First-principles data

Q: What does r2SCAN+rVV10 with HSE06 band edges give for a bromine-for-sulfur substitution in Rb6InP3S14 (space group #15) (Wyckoff site 8f, x = 0.07, y = 0.05, z = 0.35)?
A: The charge-state transition level (0/+1) referenced to the VBM is 1.53 eV, the charge-state transition level (0/+1) under the CBM is 1.53 eV, the charge-state transition level (-1/0) referenced to the VBM is 1.80 eV and the charge-state transition level (-1/0) under the CBM is 1.26 eV.

Q: What does r2SCAN with HSE06 band edges give for the selenium vacancy in MgZnSeS (space group #156) (remark: further charges may be stable)?
A: The charge-state transition level (+1/+2) referenced to the VBM is 1.42 eV, the charge-state transition level (+1/+2) under the CBM is 1.44 eV, the charge-state transition level (0/+1) referenced to the VBM is 1.68 eV and the charge-state transition level (0/+1) under the CBM is 1.18 eV.